| compound | case | method | remark | result |
|---|---|---|---|---|
| β-Si3N4(0001) with 6.0 NH2 and 6.0 NH per nm² | band of the symmetric N-H stretch of weakly hydrogen-bonded NH2 bonded to Si (6 modes per cell) at the reacting site before the step N-H* + HfBr4 → N-HfBr3* + HBr, 1.5 nm² cell | PBEsol | - | mean length of the stretching bonds 1.023 Å |
| pristine Ir(111) | band of the antisymmetric N-C stretch of CH3 bonded to N (mixed with the rock of CH3 bonded to N; the lower in wavenumber of 2 such; one mode per cell) at the reacting site before the step SiMe3* → SiMe2* + Me* (earlier: SiMe3(NMe2) dissociates at its bond to NMe2), in-plane cell area of 1.0 nm² | rev-vdW-DF2 | - | mean length of the stretching bonds 1.476 Å |
| (111) face of germanium with one hydrogen atom chemisorbed on each outermost atom | band of the Ge-H stretch of GeH bonded to three Ge (5 modes per cell) at the reacting site before the step Ge-H* + MoO2Cl2 → Ge-MoO2Cl* + HCl, in-plane cell area of 1.2 nm² | rev-vdW-DF2 | - | mean length of the stretching bonds 1.560 Å |
| dimerized 2×1 (100) surface of Si₀.₅Ge₀.₅ with one hydrogen atom chemisorbed on each dimer atom | band of the C-H stretch of CH2 bonded to C and N (mixed with the symmetric C-H stretch of CH3 bonded to N; the lower in wavenumber of 2 such; 3 modes per cell) at the reacting site after the step Si-H* + Hf(NEtMe)4 → Si-Hf(NEtMe)3* + HNEtMe, in-plane cell area of 1.2 nm² | rev-vdW-DF2 | one random arrangement of the alloy; the product may have lower forms | mean length of the stretching bonds 1.111 Å |
| amorphous SiO₂ surface model (OH coverage = 4.1 nm⁻²) | band of the antisymmetric Si-O stretch of O bonded to Mo and Si (one mode per cell) at the reacting site after the step O-H* + (O)2MoCl3* → (O)3MoCl2* + HCl (earlier: MoCl5 binds at O-H and loses Cl as HCl, then the grafted group loses Cl as HCl to another O-H), in-plane cell area of 1.5 nm² | PBEsol | one small patch, and a learned potential made the glass; the product may have lower forms | mean length of the stretching bonds 1.680 Å |
| pristine Ru(0001) | band of the symmetric Ru-O stretch of O bonded to C and three Ru (mixed with the motion of the slab's own bonds; skeletal bend at Ru bonded to O and 9 Ru; one mode per cell) at the reacting site before the step OMe* → H2C=O* + H* (earlier: OMe is adsorbed alone), in-plane cell area of 1.0 nm² | PBEsol | - | mean length of the stretching bonds 2.136 Å |
| amorphous InGaZnO₄ surface model (OH coverage = 6.9 nm⁻²) | band of the O-H stretch of hydrogen-bonded OH bonded to Ga and In (one mode per cell) at the reacting site after the step O-H* + O-MoO2Cl* → (O)2MoO2* + HCl (earlier: MoO2Cl2 binds at O-H and loses Cl as HCl), in-plane cell area of 1.2 nm² | PBEsol | one small patch, and a learned potential made the glass; the product may have lower forms | mean length of the stretching bonds 1.004 Å |
| Si(100)-(2×1), with one H on each dimer atom | band of the antisymmetric Hf-N stretch of N bonded to two C and Hf (mixed with the rock of CH3 bonded to C; skeletal bend at N bonded to two C and Hf; one mode per cell) at the reacting site after the step Si-H* + Hf(NEt2)4 → Si-Hf(NEt2)3* + HNEt2, 1.2 nm² cell | PBEsol | the product may have lower forms | mean length of the stretching bonds 2.012 Å |
| pristine Al(111) | band of the Al-F stretch of F bonded to Al and Mo (the lower in wavenumber of 2 such; 3 modes per cell) at the reacting site after the step MoF6 → MoF5* + F*, in-plane cell area of 1.1 nm² | PBEsol | the product may have lower forms | mean length of the stretching bonds 1.828 Å |
| (OH + H)/AlN(101̄0) at full coverage (one OH atop each surface Al, one H atop each surface N) | band of the Si-O stretch of O bonded to Al and Si (mixed with the Al-O stretch of O bonded to Al and Si; one mode per cell) at the reacting site after the step O-H* + SiMe3(NMe2) → O-SiMe3* + HNMe2, in-plane cell area of 0.9 nm² | rev-vdW-DF2 | the product may have lower forms | mean length of the stretching bonds 1.658 Å |
| amorphous Si₂N₂O surface terminated with 1.7 NH₂, 3.4 OH and 3.4 NH groups per nm² | band of the Si-N stretch of NH2 bonded to Si (2 modes per cell), in-plane cell area of 1.2 nm² | r²SCAN+rVV10 | one small patch, and a learned potential made the glass | mean length of the stretching bonds 1.702 Å; Cartesian force constant between the bond's two atoms (along the bond) 23.8 eV/Å²; share of the named motion in the band 40 % |
| pristine Cu(111) | band of the symmetric C-H stretch of CH3 bonded to Si (3 modes per cell) at the reacting site after the step SiMe3(NMe2) → SiMe3* + NMe2*, in-plane cell area of 0.9 nm² | r²SCAN+rVV10 | the product may have lower forms | mean length of the stretching bonds 1.097 Å; Cartesian force constant between the bond's two atoms (along the bond) 29.3 eV/Å² |
| hydroxylated α-Al2O3(0001), with 15.3 bridging OH per nm² | band of the Al-O stretch of OH bonded to two Al (one mode per cell) at the reacting site after the step O-H* + SiMe3Cl → O-SiMe3* + HCl, 1.4 nm² cell | r²SCAN+rVV10 | the product may have lower forms | mean length of the stretching bonds 1.805 Å; Cartesian force constant between the bond's two atoms (along the bond) 11.2 eV/Å² |
| pristine Rh(111) | band of the Al-Cl stretch of Cl bonded to Al (one mode per cell) at the reacting site after the step AlCl3 → AlCl2* + Cl*, in-plane cell area of 1.0 nm² | rev-vdW-DF2 | the product may have lower forms | mean length of the stretching bonds 2.110 Å |
| 4H-SiC(0001):OH (1 OH per top Si) | band of the O-H stretch of hydrogen-bonded OH bonded to Si (the 3rd highest in wavenumber of 3 such; one mode per cell) at the reacting site after the step O-H* + HfCl4 → O-HfCl3* + HCl, in-plane cell area of 1.0 nm² | rev-vdW-DF2 | an idealized termination; the product may have lower forms | mean length of the stretching bonds 0.991 Å |
| bare rutile SnO2(110) | band of the antisymmetric Sn-O stretch of O bonded to Mo and three Sn (the higher in wavenumber of 2 such; one mode per cell) at the reacting site after the step MoO2Cl2 → MoO2Cl* + Cl*, 1.3 nm² cell | r²SCAN+rVV10 | the product may have lower forms | mean length of the stretching bonds 2.111 Å; Cartesian force constant between the bond's two atoms (along the bond) 5.5 eV/Å² |